Computed values

[B3LYP-D4/C-PCM with no outer waters] [Pd(NH3)(H2O)3]²⁺(aq), square planar, singlet: Pd-NH3 coordination bond length = 2.011 Å, shortest Pd–O(water) distance = 2.052 Å, longest Pd–water bond distance = 2.081 Å
[B3LYP-D4/C-PCM with no outer waters] aqueous [Pd(NH3)(OH)(H2O)2]⁺, square planar, singlet: Pd-NH3 coordination bond length = 2.026 Å, Pd–O(hydroxide) bond distance = 1.961 Å, shortest Pd–O(water) distance = 2.106 Å, longest Pd–water bond distance = 2.111 Å